At the r2SCAN+U+rVV10 level, the (100) CuO₄Tc surface (#33) (remark: perhaps lowered by a distortion) shows a surface energy of 0.3 J/m2.

According to r²SCAN, a (201)-oriented surface of Cs₂C₂O₄ (dicesium oxalate) (#55) has a surface energy of 0.2 J/m2.

According to r²SCAN, the (111̄) Lu₂NiSi₆ surface (#12) (spin polarisation off) has a surface energy of 1.5 J/m2.

According to r²SCAN, the (001) Al₄CuLi₂Si₂ surface (#139) has a surface energy of 0.4 J/m2.